Computed values

We ran DFT-HSE06 on substitutional germanium on the arsenic site (8-fold site) in Zr3Ti4As4 (Immm, No. 71) (Ge doping level: 12.5%) and found that its density of states within about 0.4 eV of the Fermi energy is 0.453 states/eV per atom.